sodium aluminate (Pnma) / r2SCAN+rVV10 / total magnetic moment per atom 0.00 μB/atom